{"compound": "Al2SbAs", "space_group": "P-4m2", "system": "Re atom occupying an Al lattice site, ordered phase of the alloy", "method": "DD-RSH-CAM", "nearest-neighbour distance dNN of Re (neighbour: As), charge -1 [Å]": 2.43, "magnitude of the Re displacement from its lattice site for defect charge -1 [Å]": 0.18}